First-principles data

SeO2 (Ama2) by r2SCAN+rVV10 → hole self-trapping energy 0.48 eV, self-trapped hole (STH) level above Ev 1.53 eV